Crystal & Symmetry & System & Theory & Remark & Result \\
\hline
gas-phase ion-pair formation e⁻ + TeH(SMe) → TeH⁻ + SMe⁺ (rearranged) + e⁻ & - & - & B2GP-PLYP-D3(BJ)//ωB97X-D3(BJ) & not checked against measurements & 0 K thermochemical threshold energy 7.99 eV \\
O-terminated TiN(111) (1 ML of O on the sites of the next N layer, with H on one third of the O atoms) & - & C atom (in C8H27HfN4; bonded to 3 H and N; one of 8 alike) of reacted Hf(NMe2)4 (turned into C8H27HfN4 (with H3 from the slab, on O)), areal coverage of 0.62 per square nanometer & PBEsol ΔSCF on r2SCAN+rVV10 geometries & not checked against measurements; an idealized termination; other products may be lower; the hole is probably overscreened in this small cell & core-level C 1s binding-energy shift (relative to C bonded to 3 H and N in gaseous Hf(NMe2)4, a mean over 8 such atoms, after adding the adsorbate-free surface's work function) -0.20 eV \\
amorphous indium gallium zinc oxide with an atomic ratio of In:Ga:Zn = 5:1:6 & - & O vacancy holding one H (charge -1; with two electrons trapped on metals) & DFT-r2SCAN & not checked against measurements; a learned potential made the glass; without the cell's charged background, about 0.2 eV higher per unit of positive charge; with the core hole its sign may differ; most sites may ionize in a larger cell; some sites aren't minima in HSE06; some sites include a lasting rearrangement of the glass; most sites are probably less stable than at charge +1 & initial-state O 1s BE shift (avg. over O within 4 Å of the defect vs. same atoms without it, avg. of 28 sites) -0.05 eV; O 1s core-level shift ΔE_B in the initial-state approximation, averaged over all O within 4 Å of the defect and referenced to those atoms without the defect (lowest value among 28 sites) -0.18 eV; maximum over 28 defect sites of the mean initial-state O 1s core-level binding-energy shift of O atoms within 4 Å of the defect, relative to the same atoms without the defect 0.09 eV \\
single C atom inserted into amorphous Ta4N5 & - & single cell, most stable site, neighbours Ta 2.11, 2.18, 2.22, 2.24, 2.26 Å, no ZPE & PBEsol on rescaled r2SCAN geometries & not checked against measurements; a cell of the glass isn't fully settled; a most stable site has a host atom moved to another place, and a lower one may have been missed; a learned potential made the glass & E_s at the most stable site per atom (diamond reference) -0.35 eV \\
oxygen interstitial defect in a-In-Ga-O, In/Ga = 1/5 & - & at a site where it rests at charge 0 as a peroxide ion, with O bonded to Ga at 1.86 Å, Ga at 2.35 Å, and O bonded to Ga at 2.04 Å, Ga at 2.19 Å, In at 2.32 Å, Fermi level at the conduction band minimum, against ½O2 & DD-PBE0 & a learned potential made the glass; not checked against measurements, and a related check on crystals missed; a single hole may be bound too weakly; one site in one model; includes a lasting rearrangement of the glass & formation energy in charge state -1 -0.58 eV \\
ceria (CeO2) & Fm-3m & Mn on Ce's site & DD-RSH-CAM & - & nearest-neighbour distance d_NN of Mn (neighbour: O), charge -3 2.33 Å; Mn off-site displacement, q = -3 0.12 Å \\
hafnon (hafnium silicate) & - & vanadium-for-Hf substitution, M_tot = 0 μ_B at q = +1, M_tot = 1 μ_B at q = 0 & DFT-r2SCAN & this method missed its lab check & (+/0) donor level above the valence band 1.01 eV; (+/0) donor level below the conduction band 4.99 eV \\
amorphous oxide of In and Zn in the atomic ratio 1:3 & - & O atom (neighbours Zn at 1.96 Å (which has 4 O), Zn at 2.01 Å (4 O), Zn at 2.03 Å (4 O), In at 2.14 Å (5 O)), melt-quench model no. 7, without defects & DFT-r2SCAN & not checked against measurements; a learned potential made the glass & initial-state O 1s core-level binding energy shift relative to the O average in the defect-free film 0.51 eV \\
monoclinic HfO2 & P21/c & La on Hf's site next to W on Hf's site, in its lowest form at each charge & DFT-HSE06 & the supercell may bias an open shell's anisotropy; it may have changed its form; not checked against measurements & change in defect formation energy at -2% biaxial strain in the (001) plane for charge state 0 253 meV \\
monoclinic ZrO2 & P21/c & Ti on Zr's site next to interstitial F, in its lowest form at each charge & DFT-HSE06 & the supercell may bias an open shell's anisotropy; not checked against measurements & lowest of the three principal elastic dipole components, charge -2, Fermi level pinned to the VBM (positive = lattice dilation) -3.1 eV; middle of the three eigenvalues of the elastic dipole P, charge state q = -2, Fermi level pinned at the VBM, P > 0 for expansion -1.0 eV; maximum eigenvalue of the elastic dipole tensor P_ij for q = -2 and E_F = E_VBM (positive = expansive) 3.0 eV \\
amorphous indium gallium zinc oxide with an atomic ratio of In:Ga:Zn = 10:1:1 & - & In atom (bonded to 5 O; 3.62 Å from the defect) at an O vacancy holding two H (charge 0; as two H on metals; the missing O was bonded to 2 Ga and 1 Zn; nearest metals Ga at 1.6 Å, Ga at 2.1 Å, Zn at 2.1 Å, Ga at 3.2 Å and In at 3.5 Å) & HSE06 on r2SCAN geometries & such values missed their lab check, which had only other elements; a learned potential made the glass; includes a lasting rearrangement of the glass & C_Q (e²qQ/h) of ¹¹⁵In -282 MHz \\
Ni-site Ti at the (111) twin boundary in NiSi (MnP structure type) & - & Ni substitutional site, 1.3 Å off the boundary plane, 1 solute/1.14 nm² & DFT-r2SCAN & not checked against measurements & E_seg relative to a substitutional site in bulk NiSi (negative if bound) -0.84 eV \\
the reactant complex of the gas-phase silylation Sc(N(CH3)2)3 + Si2H6 → Sc(N(CH3)2)2(SiH3) + SiH3N(CH3)2 & - & singlet & r2SCAN-D4//ωB97X-D3(BJ) & not checked against measurements & enthalpy change from the free reactants at 298 K -39.9 kJ/mol \\
Mo(CO)6(ads) on clean Ti(0001) & - & undissociated, 0.84 molecules/nm² & r2SCAN+rVV10 & may include a change of the slab's magnetic state; the slab's magnetism is unchecked; the slab's magnetism is probably much exaggerated; at best metastable, as a reacted form is lower in r2SCAN+rVV10 & work function change upon adsorption 0.79 eV; absolute Hirshfeld spin moment of the adsorbate 0.03 μ_B \\
Si3Ge (P-4m2) with Sn on 1.04% of the Si sites (3.8×10²⁰ cm⁻³) & - & ordered alloy, periodic array of neutral dopants, site beside 2 Si and 2 Ge, at the undoped r2SCAN lattice, site symmetry mm2, no spin-orbit coupling & TASK on r2SCAN geometries & not checked against measurements; another form is close in energy, and other methods may prefer it & doping-induced valence band edge shift (aligned at the host cores) 0.021 eV; valence-band-edge spectral weight after doping 98 %; fraction of the valence band edge state on tin 2.1 %; CBM shift upon doping, with host-core alignment 0.001 eV; unfolded spectral weight of the conduction band minimum 99 %; percentage contribution of tin to the conduction band minimum (CBM) 0.8 % \\
amorphous indium gallium zinc oxide with an atomic ratio of In:Ga:Zn = 1:2:1 & - & Ga atom (bonded to 4 O; 3.24 Å from the defect) at an O vacancy holding two H (charge 0; as two H on metals; the missing O was bonded to 1 In, 1 Ga and 1 Zn; nearest metals Zn at 1.8 Å, Ga at 2.1 Å, In at 2.6 Å, Ga at 3.1 Å and Ga at 3.2 Å) & DFT-r2SCAN & such values missed their lab check; a learned potential made the glass & ⁷¹Ga quadrupole coupling constant (C_Q) -8.6 MHz; EFG tensor asymmetry 0.76 \\
cubic ZnS (F-43m) with Ga at 3.12% of the Zn positions and a dopant density of 8.0 × 10²⁰ /cm³ & - & periodically repeated neutral dopants, lattice constants fixed at the undoped r2SCAN values, no SOC & LAK on r2SCAN geometries & not checked against measurements & total magnetic moment per dopant 1 μ_B; μ(Ga) 0.34 μ_B; magnetic moment on the neighbours of Ga 0.37 μ_B \\
amorphous oxide of In and Zn in the atomic ratio 5:1 & - & O atom (neighbours In at 2.10 Å (which has 5 O), In at 2.13 Å (6 O), Zn at 2.14 Å (5 O), In at 2.18 Å (5 O)), quenched structure 7, no defects, broadening of 1 eV, energy axis shifted so the ZnO peak matches experiment & r2SCAN with half a core hole & such values missed their lab check; a learned potential made the glass & photon energy at which the O K-edge absorption cross section first reaches 0.25 Mb 531.38 eV; O K-edge XAS centroid (528–548 eV) 538.83 eV; energy position of peak 1 of 4 in the O K-edge X-ray absorption near-edge structure 532.9 eV; position of the 2nd of 4 oxygen K-edge absorption peaks 536.3 eV; O K-edge absorption peak energy (3rd of 4 peaks) 539.6 eV; O K-edge XAS peak position (4th of 4 peaks) 546.6 eV \\
PtSSe on PtSe2 with the Se plane at the interface (Se-Pt-S upward), sliding from AbC AcB to AbC BaC stacking & - & stacking notation starts at the bottom, capitals mark anions, common in-plane lattice imposed on the layers & DFT (LDA) & not checked against measurements & peak shear stress τ_max, sliding from the AbC BaC stacking 752 MPa \\
dissociation of adsorbed H2O2 into 2 adsorbed OH on Rh(111) with 3.0 preadsorbed PF3 per nm² & - & 1.01 nm² surface supercell & harmonic transition-state theory on optB88-vdW//rev-vdW-DF2 & the same calculation in rev-vdW-DF2 missed its lab check on clean surfaces' barriers & log10(k_f/s⁻¹) at 200 °C 11.4; log10(k_f/s⁻¹) at 300 °C 11.5; log10(k_f/s⁻¹) at 400 °C 11.6; log10 of the reverse rate constant in s⁻¹ at 300 °C, per site at unit coverages -12.2 \\
(Mg, Hf) co-doped layered hexagonal AlN with 16.7% Mg and 16.7% Hf on the cation sites, layers held flat & - & in-plane lattice fixed to that of wurtzite (0001) at +1% biaxial strain, one Al32Mg8Hf8N48 special quasirandom structure & DFT-r2SCAN & not checked against measurements & a-axis length 3.272 Å; lattice constant c 4.477 Å \\
Si–Si oxidation by HO2⁻(aq) in silicon modeled as the SiF3-SiH2SiH3 cluster & - & 3 extra explicit H2O, [etchant] = 1 M, multistep oxidation, not the lowest path found & LC-ωPBE-D3(BJ)/SMD//B3LYP-D4 & this method missed its lab check; rough, as a constrained structure stands in for a saddle & Gibbs free energy barrier at 25 °C (largest rise from the reactants or any preceding minimum) 62.2 kJ/mol \\
the reaction Ni(CH2CHCH2)(Cp)* → Ni(CH2CHCH)(Cp)* + H* on Ni-terminated δ-Ni2Si(100) (axes b < a < c) precovered with 7.6 H per nm² & - & 1.05 nm² cell & harmonic transition-state theory on rev-vdW-DF2 & this method missed its lab check on clean surfaces' barriers; the layer rearranges into a higher form than its reference, and a lower one may exist; an adsorbate's ring lies on the surface, and has nearly left its metal; the barrier may be too high, as the path starts above the reactants' lowest state; may be too fast, as any rise to the separated fragments isn't counted & log10(k_f/s⁻¹) at 200 °C 3.6; log10(k_f/s⁻¹) at 300 °C 5.3; log10(k_f/s⁻¹) at 400 °C 6.4 \\
hexagonal La2O3 & P-3m1 & N on O's site next to a vacancy of La, charge +2, at a 4-fold site of O, C1 symmetry, local vibrational mode: the 3rd highest of 3 & RPBE at r2SCAN's lattice & its lab check passed, but had no case like this & harm. freq. 795 cm-1 \\